First-principles data

low-density a-InGaZnO4 (5.24 g/cm³) with interstitial O, charge -1, with O bonded to Zn at 2.12 Å, In at 2.22 Å, In at 2.40 Å by r2SCAN (remark: a learned potential made the glass) → net atomic charge of that O from Bader analysis -0.85 e
interstitial O in amorphous In-Ga-Zn oxide (In:Ga:Zn = 1:2:1), charge -1, with O bonded to Ga at 1.83 Å, Ga at 1.92 Å, Zn at 2.08 Å by r2SCAN (remark: a learned potential made the glass) → net atomic charge of that O from Bader analysis -1.29 e
O interstitial in amorphous In-Ga-O (In:Ga = 1:1), charge -1, with O bonded to Ga at 2.03 Å, Ga at 2.06 Å, In at 2.12 Å by r2SCAN (remark: a learned potential made the glass) → net atomic charge of that O from Bader analysis -0.97 e
interstitial O in amorphous In-Ga-Zn oxide (In:Ga:Zn = 3:1:1), charge -1, with O bonded to Zn at 1.94 Å, In at 2.14 Å, In at 2.18 Å by r2SCAN (remark: a learned potential made the glass; a lower form of another sort isn't counted) → net atomic charge of that O from Bader analysis -0.96 e
O interstitial in amorphous Ga-Zn-O (Ga:Zn = 5:1), charge -1, with O bonded to Ga at 1.89 Å, Ga at 1.90 Å, Ga at 2.16 Å by r2SCAN (remark: a learned potential made the glass) → net atomic charge of that O from Bader analysis -1.24 e
interstitial O in amorphous In-Ga-Zn oxide (In:Ga:Zn = 3:1:2), charge -1, with O bonded to Ga at 1.84 Å, In at 2.25 Å by r2SCAN (remark: a learned potential made the glass) → net atomic charge of that O from Bader analysis -0.91 e
interstitial O in amorphous In-Ga-Zn oxide (In:Ga:Zn = 1:3:2), charge -1, with O bonded to Ga at 1.88 Å, Zn at 2.05 Å, Ga at 2.07 Å, Zn at 2.27 Å by r2SCAN (remark: a learned potential made the glass) → net atomic charge of that O from Bader analysis -1.16 e
O interstitial in amorphous In-Zn-O (In:Zn = 1:5), charge -1, with O bonded to Zn at 1.92 Å, In at 2.14 Å, In at 2.16 Å by r2SCAN (remark: a learned potential made the glass; a lower form of another sort isn't counted) → net atomic charge of that O from Bader analysis -0.98 e
O at an interstitial site in amorphous In-Ga-Zn oxide (In:Ga:Zn = 2:1:3 at. ratio), charge -1, with O bonded to Ga at 1.89 Å, Zn at 1.94 Å, Zn at 2.12 Å by r2SCAN (remark: a learned potential made the glass) → net atomic charge of that O from Bader analysis -1.04 e
O interstitial in amorphous In-Zn-O (In:Zn = 2:1), charge -1, with O bonded to Zn at 2.00 Å, In at 2.17 Å, In at 2.46 Å by r2SCAN (remark: a learned potential made the glass) → net atomic charge of that O from Bader analysis -0.89 e
O interstitial in amorphous In-Ga-O (In:Ga = 1:2), charge -1, with O bonded to Ga at 1.91 Å, Ga at 1.95 Å, In at 2.08 Å by r2SCAN (remark: a learned potential made the glass) → net atomic charge of that O from Bader analysis -1.28 e
O at an interstitial site in amorphous In-Ga-Zn oxide (In:Ga:Zn = 4:2:3 at. ratio), charge -1, with O bonded to Ga at 1.84 Å, Zn at 1.95 Å, In at 2.15 Å by r2SCAN (remark: a learned potential made the glass) → net atomic charge of that O from Bader analysis -1.10 e